First-principles data

At the r2SCAN level, O8 W3 Zr1 (P63mc) shows a formation enthalpy of -2.40 eV/atom.
At the r2SCAN+rVV10 level, Bi2HgS4 (C2/m) shows a formation enthalpy of -0.35 eV/atom.
According to r2SCAN+U, Mg1 O8 V3 (P21/c) has a formation enthalpy of -2.52 eV/atom.
According to r2SCAN, Mg16 S3 Se13 (P63/mmc) has a formation enthalpy of -1.48 eV/atom.
At the PBEsol level, Ni1 Pb3 Pt1 (Pnma) shows a formation enthalpy of -0.03 eV/atom.
According to r2SCAN+rVV10, Zn2Al3Sb3Te2 (C2) has a formation enthalpy of -0.33 eV/atom.
At the r2SCAN level, Al3 Ni5 Si5 (R3m) shows a formation enthalpy of -0.49 eV/atom.
According to r2SCAN, Fe1 Ge2 Mg1 (Pbam) has a formation enthalpy of -0.02 eV/atom.